| crystal | case | functional | ECN(Ca) | average bond distance of Ca to its bonded neighbors [Å] | ECN(O) | average bond distance of O to its bonded neighbors [Å] |
|---|---|---|---|---|---|---|
| antipolar orthorhombic (Pbca) Hf0.5Zr0.5O2 co-doped with 6.25 cat.% Ca and 12.5 cat.% Ta | zero stress, one Hf13Zr13Ta4Ca2O64 special quasirandom structure (SQS) | r2SCAN+rVV10 | 6.8 | 2.296 | 3.3 | 2.126 |